Relaxed structures from a DFT study of Hg on Zn's site at the threading edge (a-type) dislocation in ZnO (P63mc)

They can include metastable forms and reference structures, such as a clean host or a free molecule. Learned potentials proposed many of the starting structures, and made any amorphous part.

The defect in the perfect supercell (HgO336Zn335, charge -2), relaxed in r2SCAN:
672
Lattice="17.7938 -19.6126 0 21.0291 19.6126 0 0 0 10.4225" pbc="T T T"
O 16.174 -14.931 1.963
O 19.414 -14.931 1.963
O 22.653 -14.939 1.961
O 11.318 -12.138 1.966
O 14.548 -12.13 1.966
O 17.794 -12.132 1.958
O 21.04 -12.129 1.966
O 24.27 -12.137 1.966
O 9.703 -9.338 1.966
O 12.935 -9.332 1.966
O 16.174 -9.334 1.964
O 19.414 -9.334 1.964
O 22.653 -9.332 1.966
O 25.885 -9.337 1.967
O 8.088 -6.539 1.966
O 11.321 -6.534 1.966
O 14.558 -6.534 1.966
O 17.794 -6.534 1.966
O 21.03 -6.534 1.966
O 24.267 -6.533 1.967
O 27.5 -6.537 1.967
O 30.734 -6.54 1.967
O 6.473 -3.739 1.964
O 9.707 -3.735 1.966
O 12.942 -3.734 1.967
O 16.177 -3.734 1.967
O 19.412 -3.734 1.968
O 22.647 -3.734 1.968
O 25.882 -3.734 1.967
O 29.115 -3.737 1.966
O 32.349 -3.74 1.964
O 1.626 -0.941 1.964
O 4.859 -0.938 1.958
O 8.093 -0.934 1.964
O 11.327 -0.933 1.966
O 14.56 -0.933 1.968
O 17.794 -0.933 1.968
O 21.029 -0.933 1.968
O 24.262 -0.933 1.968
O 27.496 -0.934 1.967
O 30.73 -0.935 1.965
O 33.963 -0.938 1.959
O 37.196 -0.942 1.964
O 3.246 1.864 1.964
O 6.485 1.873 1.966
O 9.715 1.87 1.967
O 12.946 1.869 1.968
O 16.178 1.868 1.969
O 19.411 1.868 1.969
O 22.644 1.868 1.969
O 25.877 1.868 1.968
O 29.108 1.869 1.967
O 32.337 1.871 1.966
O 35.576 1.864 1.964
O 8.094 4.673 1.966
O 11.328 4.67 1.968
O 14.561 4.669 1.969
O 17.794 4.668 1.969
O 21.028 4.668 1.969
O 24.262 4.669 1.968
O 27.495 4.67 1.967
O 30.729 4.671 1.966
O 33.964 4.673 1.961
O 9.71 7.473 1.967
O 12.943 7.47 1.968
O 16.177 7.469 1.968
O 19.411 7.468 1.969
O 22.645 7.468 1.968
O 25.879 7.469 1.968
O 29.113 7.471 1.967
O 11.325 10.273 1.967
O 14.558 10.268 1.968
O 17.793 10.268 1.968
O 21.028 10.268 1.967
O 24.263 10.268 1.967
O 27.498 10.269 1.967
O 16.173 13.066 1.967
O 19.411 13.068 1.966
O 22.646 13.068 1.966
O 25.883 13.066 1.966
O 17.79 15.861 1.966
O 21.029 15.869 1.962
O 24.267 15.862 1.966
O 17.793 -17.744 2.249
Zn 14.557 -15.876 2.579
Zn 21.031 -15.875 2.579
Zn 17.794 -15.826 2.64
Zn 12.936 -13.073 2.593
Zn 16.171 -13.057 2.585
Zn 19.417 -13.057 2.585
Zn 22.652 -13.073 2.593
Zn 11.321 -10.271 2.593
Zn 14.555 -10.263 2.593
Zn 17.794 -10.267 2.59
Zn 21.033 -10.263 2.593
Zn 24.267 -10.271 2.594
Zn 27.5 -10.272 2.595
Zn 9.706 -7.471 2.594
Zn 12.939 -7.466 2.594
Zn 16.176 -7.468 2.593
Zn 19.412 -7.467 2.593
Zn 22.649 -7.465 2.595
Zn 25.883 -7.47 2.595
Zn 29.116 -7.472 2.595
Zn 4.859 -4.678 2.593
Zn 8.09 -4.671 2.593
Zn 11.324 -4.667 2.594
Zn 14.559 -4.668 2.594
Zn 17.794 -4.668 2.595
Zn 21.029 -4.667 2.595
Zn 24.265 -4.667 2.595
Zn 27.499 -4.67 2.595
Zn 30.732 -4.672 2.593
Zn 3.247 -1.881 2.585
Zn 6.475 -1.87 2.59
Zn 9.708 -1.868 2.593
Zn 12.943 -1.867 2.595
Zn 16.177 -1.867 2.596
Zn 19.411 -1.867 2.596
Zn 22.646 -1.867 2.596
Zn 25.88 -1.867 2.595
Zn 29.114 -1.869 2.593
Zn 32.347 -1.871 2.59
Zn 35.575 -1.881 2.585
Zn 1.661 0.909 2.64
Zn 4.87 0.93 2.585
Zn 8.098 0.933 2.594
Zn 11.329 0.933 2.595
Zn 14.562 0.933 2.596
Zn 17.795 0.933 2.597
Zn 21.028 0.934 2.597
Zn 24.261 0.934 2.596
Zn 27.494 0.933 2.595
Zn 30.724 0.932 2.594
Zn 33.953 0.929 2.585
Zn 37.161 0.908 2.64
Zn 6.474 3.74 2.593
Zn 9.709 3.737 2.594
Zn 12.943 3.736 2.596
Zn 16.177 3.735 2.597
Zn 19.411 3.735 2.597
Zn 22.645 3.735 2.597
Zn 25.879 3.735 2.596
Zn 29.114 3.736 2.594
Zn 32.349 3.739 2.593
Zn 8.091 6.54 2.594
Zn 11.325 6.537 2.595
Zn 14.559 6.536 2.596
Zn 17.794 6.536 2.597
Zn 21.028 6.536 2.596
Zn 24.263 6.536 2.596
Zn 27.498 6.537 2.595
Zn 30.732 6.538 2.594
Zn 12.94 9.337 2.596
Zn 16.176 9.337 2.596
Zn 19.411 9.336 2.596
Zn 22.646 9.336 2.595
Zn 25.881 9.337 2.595
Zn 29.117 9.338 2.595
Zn 14.555 12.136 2.595
Zn 17.793 12.137 2.594
Zn 21.029 12.136 2.594
Zn 24.264 12.137 2.594
Zn 27.502 12.137 2.594
Zn 16.17 14.934 2.594
Zn 19.412 14.937 2.593
Zn 22.645 14.937 2.593
Zn 21.029 17.742 2.579
O 14.548 -15.871 4.557
O 21.04 -15.87 4.557
O 17.794 -15.848 4.62
O 12.936 -13.071 4.571
O 16.172 -13.058 4.561
O 19.416 -13.058 4.562
O 22.651 -13.07 4.571
O 11.321 -10.27 4.571
O 14.555 -10.263 4.57
O 17.794 -10.266 4.568
O 21.033 -10.262 4.57
O 24.267 -10.269 4.572
O 27.501 -10.272 4.573
O 9.706 -7.471 4.572
O 12.94 -7.466 4.572
O 16.176 -7.466 4.571
O 19.412 -7.466 4.571
O 22.648 -7.465 4.572
O 25.883 -7.469 4.573
O 29.116 -7.472 4.573
O 4.859 -4.678 4.57
O 8.091 -4.671 4.571
O 11.324 -4.667 4.572
O 14.559 -4.667 4.572
O 17.794 -4.667 4.572
O 21.029 -4.667 4.573
O 24.264 -4.667 4.573
O 27.498 -4.67 4.573
O 30.731 -4.672 4.571
O 3.247 -1.88 4.562
O 6.476 -1.87 4.568
O 9.709 -1.868 4.571
O 12.943 -1.867 4.573
O 16.177 -1.867 4.573
O 19.411 -1.867 4.574
O 22.646 -1.867 4.574
O 25.88 -1.867 4.573
O 29.113 -1.869 4.571
O 32.347 -1.871 4.569
O 35.575 -1.881 4.562
O 1.642 0.92 4.62
O 4.87 0.93 4.562
O 8.098 0.933 4.571
O 11.329 0.934 4.573
O 14.562 0.934 4.574
O 17.795 0.934 4.574
O 21.028 0.934 4.574
O 24.261 0.934 4.574
O 27.493 0.933 4.573
O 30.724 0.932 4.571
O 33.953 0.929 4.562
O 37.181 0.92 4.62
O 6.477 3.738 4.571
O 9.71 3.737 4.572
O 12.944 3.736 4.574
O 16.177 3.735 4.574
O 19.411 3.735 4.575
O 22.645 3.735 4.574
O 25.879 3.735 4.574
O 29.113 3.736 4.572
O 32.346 3.737 4.571
O 8.091 6.54 4.572
O 11.325 6.537 4.573
O 14.559 6.536 4.574
O 17.794 6.536 4.574
O 21.028 6.535 4.574
O 24.263 6.536 4.574
O 27.497 6.537 4.573
O 30.732 6.539 4.572
O 12.94 9.337 4.573
O 16.175 9.336 4.574
O 19.411 9.336 4.574
O 22.646 9.336 4.573
O 25.881 9.337 4.573
O 29.117 9.338 4.572
O 14.555 12.136 4.573
O 17.792 12.136 4.572
O 21.028 12.136 4.572
O 24.265 12.136 4.572
O 27.502 12.137 4.572
O 16.169 14.934 4.571
O 19.41 14.936 4.571
O 22.647 14.936 4.571
O 21.029 17.732 4.557
Zn 17.794 -17.744 5.17
Zn 16.154 -14.925 5.192
Zn 19.433 -14.925 5.192
Zn 22.653 -14.939 5.199
Zn 11.32 -12.138 5.199
Zn 14.553 -12.132 5.195
Zn 17.794 -12.137 5.195
Zn 21.035 -12.132 5.196
Zn 24.268 -12.138 5.199
Zn 9.704 -9.338 5.199
Zn 12.937 -9.334 5.198
Zn 16.176 -9.336 5.197
Zn 19.412 -9.335 5.197
Zn 22.651 -9.334 5.199
Zn 25.884 -9.337 5.2
Zn 8.088 -6.538 5.199
Zn 11.322 -6.535 5.199
Zn 14.558 -6.535 5.199
Zn 17.794 -6.535 5.199
Zn 21.029 -6.535 5.199
Zn 24.266 -6.534 5.2
Zn 27.5 -6.537 5.2
Zn 30.734 -6.539 5.2
Zn 6.472 -3.737 5.197
Zn 9.706 -3.735 5.199
Zn 12.941 -3.735 5.2
Zn 16.177 -3.735 5.2
Zn 19.412 -3.735 5.201
Zn 22.647 -3.735 5.201
Zn 25.882 -3.734 5.2
Zn 29.116 -3.736 5.199
Zn 32.35 -3.738 5.197
Zn 1.622 -0.962 5.192
Zn 37.201 -0.962 5.192
Zn 4.855 -0.935 5.195
Zn 8.09 -0.935 5.197
Zn 11.325 -0.934 5.2
Zn 14.56 -0.934 5.201
Zn 17.794 -0.934 5.202
Zn 21.029 -0.934 5.202
Zn 24.263 -0.934 5.201
Zn 27.498 -0.934 5.2
Zn 30.732 -0.935 5.197
Zn 33.967 -0.936 5.195
Zn 3.261 1.879 5.192
Zn 6.48 1.869 5.196
Zn 9.712 1.869 5.199
Zn 12.944 1.868 5.201
Zn 16.178 1.868 5.202
Zn 19.411 1.868 5.202
Zn 22.645 1.868 5.202
Zn 25.878 1.868 5.201
Zn 29.111 1.869 5.199
Zn 32.342 1.868 5.196
Zn 35.562 1.878 5.192
Zn 8.092 4.672 5.199
Zn 11.326 4.67 5.201
Zn 14.56 4.669 5.202
Zn 17.794 4.669 5.202
Zn 21.028 4.669 5.202
Zn 24.262 4.669 5.202
Zn 27.497 4.67 5.201
Zn 30.731 4.671 5.199
Zn 33.964 4.673 5.199
Zn 9.708 7.473 5.2
Zn 12.942 7.47 5.201
Zn 16.177 7.47 5.202
Zn 19.411 7.469 5.202
Zn 22.646 7.47 5.202
Zn 25.88 7.47 5.201
Zn 29.115 7.471 5.2
Zn 11.324 10.273 5.201
Zn 14.558 10.27 5.201
Zn 17.793 10.27 5.201
Zn 21.028 10.27 5.201
Zn 24.264 10.27 5.2
Zn 27.499 10.271 5.2
Zn 16.174 13.069 5.199
Zn 19.41 13.07 5.199
Zn 22.647 13.07 5.199
Zn 25.883 13.069 5.199
Zn 17.789 15.867 5.196
Zn 21.029 15.87 5.199
Zn 24.268 15.868 5.196
O 17.794 -17.745 7.178
O 16.148 -14.923 7.162
O 19.439 -14.923 7.163
O 22.657 -14.936 7.177
O 11.317 -12.137 7.176
O 14.55 -12.129 7.172
O 17.794 -12.136 7.173
O 21.038 -12.129 7.172
O 24.271 -12.136 7.177
O 9.703 -9.338 7.177
O 12.936 -9.332 7.176
O 16.175 -9.334 7.175
O 19.413 -9.333 7.175
O 22.652 -9.331 7.176
O 25.885 -9.336 7.178
O 8.088 -6.538 7.177
O 11.321 -6.534 7.177
O 14.558 -6.534 7.177
O 17.794 -6.534 7.177
O 21.03 -6.534 7.177
O 24.267 -6.533 7.178
O 27.5 -6.537 7.178
O 30.734 -6.54 7.178
O 6.473 -3.738 7.175
O 9.707 -3.735 7.176
O 12.942 -3.734 7.178
O 16.177 -3.734 7.178
O 19.412 -3.734 7.178
O 22.647 -3.734 7.179
O 25.882 -3.734 7.178
O 29.115 -3.737 7.177
O 32.349 -3.739 7.175
O 1.62 -0.968 7.163
O 37.202 -0.968 7.163
O 4.856 -0.936 7.173
O 8.092 -0.935 7.175
O 11.326 -0.934 7.177
O 14.56 -0.933 7.179
O 17.794 -0.933 7.179
O 21.029 -0.933 7.179
O 24.263 -0.934 7.179
O 27.497 -0.934 7.178
O 30.73 -0.936 7.175
O 33.966 -0.937 7.173
O 3.266 1.883 7.163
O 6.485 1.87 7.173
O 9.715 1.869 7.177
O 12.946 1.868 7.178
O 16.178 1.868 7.18
O 19.411 1.868 7.18
O 22.644 1.868 7.18
O 25.877 1.868 7.179
O 29.108 1.869 7.177
O 32.338 1.869 7.173
O 35.557 1.882 7.163
O 8.096 4.673 7.177
O 11.328 4.67 7.178
O 14.561 4.669 7.179
O 17.794 4.668 7.18
O 21.028 4.668 7.18
O 24.261 4.669 7.179
O 27.495 4.67 7.178
O 30.727 4.671 7.177
O 33.959 4.675 7.177
O 9.71 7.473 7.178
O 12.943 7.47 7.179
O 16.177 7.469 7.179
O 19.411 7.468 7.179
O 22.645 7.468 7.179
O 25.879 7.469 7.179
O 29.113 7.471 7.178
O 11.325 10.273 7.178
O 14.558 10.268 7.178
O 17.793 10.268 7.178
O 21.028 10.268 7.178
O 24.264 10.268 7.178
O 27.499 10.269 7.178
O 16.173 13.066 7.177
O 19.41 13.066 7.177
O 22.647 13.066 7.177
O 25.884 13.066 7.176
O 17.788 15.863 7.173
O 21.029 15.864 7.177
O 24.269 15.864 7.172
Zn 17.794 -15.848 7.733
Zn 1.642 0.92 7.734
Zn 37.181 0.919 7.734
Zn 14.551 -15.873 7.807
Zn 21.037 -15.872 7.807
Zn 12.938 -13.07 7.801
Zn 16.171 -13.063 7.804
Zn 19.417 -13.062 7.804
Zn 22.65 -13.069 7.801
Zn 11.322 -10.27 7.804
Zn 14.556 -10.264 7.802
Zn 17.794 -10.269 7.801
Zn 21.032 -10.264 7.802
Zn 24.266 -10.269 7.805
Zn 27.5 -10.272 7.806
Zn 9.706 -7.471 7.805
Zn 12.94 -7.466 7.804
Zn 16.176 -7.468 7.804
Zn 19.412 -7.468 7.804
Zn 22.648 -7.466 7.805
Zn 25.883 -7.469 7.806
Zn 29.116 -7.472 7.806
Zn 4.858 -4.677 7.802
Zn 8.09 -4.67 7.804
Zn 11.324 -4.667 7.805
Zn 14.559 -4.668 7.805
Zn 17.794 -4.668 7.806
Zn 21.029 -4.668 7.806
Zn 24.265 -4.667 7.806
Zn 27.499 -4.669 7.806
Zn 30.733 -4.671 7.805
Zn 3.242 -1.879 7.804
Zn 6.473 -1.869 7.802
Zn 9.708 -1.868 7.804
Zn 12.943 -1.867 7.806
Zn 16.177 -1.867 7.807
Zn 19.411 -1.867 7.807
Zn 22.646 -1.867 7.807
Zn 25.88 -1.867 7.806
Zn 29.115 -1.869 7.805
Zn 32.349 -1.87 7.802
Zn 35.58 -1.879 7.804
Zn 4.866 0.933 7.804
Zn 8.097 0.933 7.802
Zn 11.329 0.933 7.805
Zn 14.561 0.933 7.807
Zn 17.795 0.933 7.808
Zn 21.028 0.933 7.808
Zn 24.261 0.933 7.807
Zn 27.494 0.933 7.805
Zn 30.726 0.932 7.802
Zn 33.957 0.932 7.804
Zn 6.477 3.736 7.801
Zn 9.71 3.736 7.805
Zn 12.943 3.735 7.807
Zn 16.177 3.735 7.808
Zn 19.411 3.735 7.808
Zn 22.645 3.735 7.808
Zn 25.879 3.735 7.807
Zn 29.113 3.736 7.805
Zn 32.346 3.735 7.801
Zn 8.091 6.539 7.804
Zn 11.325 6.537 7.806
Zn 14.559 6.536 7.807
Zn 17.794 6.536 7.807
Zn 21.028 6.536 7.807
Zn 24.263 6.536 7.807
Zn 27.498 6.537 7.806
Zn 30.733 6.538 7.804
Zn 12.94 9.337 7.806
Zn 16.175 9.336 7.807
Zn 19.411 9.336 7.806
Zn 22.646 9.336 7.806
Zn 25.882 9.337 7.806
Zn 29.117 9.338 7.805
Zn 14.555 12.136 7.805
Zn 17.792 12.136 7.805
Zn 21.029 12.137 7.804
Zn 24.265 12.137 7.805
Zn 27.502 12.137 7.804
Zn 16.17 14.935 7.802
Zn 19.408 14.937 7.801
Zn 22.649 14.937 7.801
Zn 21.029 17.735 7.807
O 17.794 -15.63 9.686
O 1.831 0.811 9.686
O 36.992 0.81 9.687
O 14.548 -15.871 9.788
O 21.039 -15.87 9.788
O 12.931 -13.067 9.78
O 22.657 -13.066 9.78
O 16.153 -13.018 9.779
O 19.435 -13.017 9.779
O 11.319 -10.268 9.782
O 17.794 -10.254 9.778
O 24.269 -10.267 9.783
O 27.502 -10.272 9.784
O 14.549 -10.248 9.779
O 21.04 -10.247 9.779
O 9.706 -7.471 9.783
O 12.938 -7.46 9.782
O 16.176 -7.462 9.782
O 19.413 -7.461 9.782
O 22.651 -7.459 9.782
O 25.883 -7.468 9.784
O 29.115 -7.473 9.784
O 4.869 -4.691 9.779
O 8.094 -4.674 9.782
O 11.325 -4.666 9.783
O 14.56 -4.665 9.783
O 17.794 -4.665 9.784
O 21.029 -4.665 9.784
O 24.264 -4.665 9.784
O 27.497 -4.67 9.784
O 30.728 -4.675 9.782
O 3.272 -1.916 9.779
O 6.486 -1.876 9.779
O 9.714 -1.869 9.782
O 12.945 -1.867 9.784
O 16.178 -1.866 9.784
O 19.412 -1.866 9.785
O 22.645 -1.866 9.785
O 25.878 -1.867 9.784
O 29.108 -1.871 9.782
O 32.336 -1.877 9.779
O 35.55 -1.917 9.779
O 4.914 0.926 9.779
O 8.115 0.931 9.779
O 11.336 0.933 9.783
O 14.564 0.934 9.784
O 17.795 0.934 9.785
O 21.027 0.934 9.785
O 24.259 0.934 9.785
O 27.487 0.933 9.783
O 30.707 0.93 9.78
O 33.909 0.925 9.779
O 6.483 3.741 9.78
O 9.713 3.738 9.783
O 12.945 3.736 9.785
O 16.178 3.735 9.785
O 19.411 3.735 9.786
O 22.644 3.735 9.785
O 25.877 3.735 9.785
O 29.109 3.737 9.783
O 32.34 3.74 9.78
O 8.095 6.542 9.782
O 11.326 6.538 9.784
O 14.56 6.536 9.785
O 17.794 6.535 9.785
O 21.028 6.535 9.785
O 24.262 6.535 9.785
O 27.496 6.537 9.784
O 30.729 6.54 9.782
O 12.939 9.336 9.784
O 16.175 9.335 9.784
O 19.41 9.334 9.784
O 22.646 9.334 9.784
O 25.881 9.336 9.784
O 29.117 9.337 9.783
O 14.551 12.131 9.783
O 17.791 12.132 9.783
O 21.028 12.132 9.783
O 24.265 12.133 9.783
O 27.505 12.132 9.782
O 16.159 14.921 9.78
O 19.409 14.928 9.78
O 22.648 14.929 9.78
O 21.029 17.732 9.788
Hg 17.794 -17.744 10.42
Zn 16.142 -14.886 10.406
Zn 19.446 -14.885 10.406
Zn 22.661 -14.934 10.406
Zn 11.314 -12.136 10.41
Zn 14.534 -12.111 10.41
Zn 17.794 -12.127 10.4
Zn 21.053 -12.111 10.41
Zn 24.274 -12.135 10.41
Zn 9.702 -9.337 10.411
Zn 12.931 -9.326 10.411
Zn 16.174 -9.331 10.407
Zn 19.414 -9.331 10.408
Zn 22.657 -9.325 10.411
Zn 25.886 -9.336 10.412
Zn 8.088 -6.539 10.41
Zn 11.32 -6.532 10.411
Zn 14.558 -6.533 10.41
Zn 17.794 -6.533 10.41
Zn 21.031 -6.533 10.411
Zn 24.269 -6.531 10.412
Zn 27.501 -6.536 10.412
Zn 30.733 -6.54 10.411
Zn 6.474 -3.741 10.408
Zn 9.707 -3.735 10.41
Zn 12.942 -3.734 10.411
Zn 16.177 -3.734 10.412
Zn 19.412 -3.734 10.412
Zn 22.647 -3.734 10.412
Zn 25.882 -3.734 10.412
Zn 29.115 -3.737 10.411
Zn 32.347 -3.742 10.408
Zn 1.649 -0.992 10.407
Zn 37.173 -0.992 10.407
Zn 4.864 -0.94 10.4
Zn 8.095 -0.935 10.408
Zn 11.327 -0.934 10.411
Zn 14.561 -0.933 10.412
Zn 17.794 -0.933 10.413
Zn 21.028 -0.933 10.413
Zn 24.262 -0.933 10.413
Zn 27.496 -0.934 10.411
Zn 30.727 -0.936 10.408
Zn 33.959 -0.941 10.4
Zn 3.301 1.869 10.407
Zn 6.508 1.875 10.411
Zn 9.722 1.871 10.412
Zn 12.948 1.869 10.413
Zn 16.179 1.868 10.413
Zn 19.411 1.868 10.414
Zn 22.643 1.868 10.414
Zn 25.874 1.869 10.413
Zn 29.1 1.87 10.412
Zn 32.315 1.874 10.411
Zn 35.521 1.869 10.407
Zn 8.098 4.675 10.41
Zn 11.329 4.671 10.412
Zn 14.561 4.669 10.413
Zn 17.794 4.668 10.414
Zn 21.028 4.668 10.414
Zn 24.261 4.669 10.413
Zn 27.494 4.67 10.412
Zn 30.725 4.674 10.41
Zn 33.955 4.678 10.406
Zn 9.711 7.474 10.412
Zn 12.943 7.47 10.413
Zn 16.177 7.468 10.413
Zn 19.411 7.468 10.413
Zn 22.645 7.468 10.413
Zn 25.879 7.469 10.412
Zn 29.113 7.471 10.412
Zn 11.325 10.273 10.412
Zn 14.557 10.266 10.413
Zn 17.793 10.267 10.412
Zn 21.028 10.267 10.412
Zn 24.263 10.267 10.412
Zn 27.499 10.267 10.412
Zn 16.17 13.059 10.412
Zn 19.411 13.063 10.411
Zn 22.646 13.064 10.41
Zn 25.887 13.059 10.411
Zn 17.78 15.841 10.411
Zn 24.277 15.841 10.411
Zn 21.029 15.859 10.406
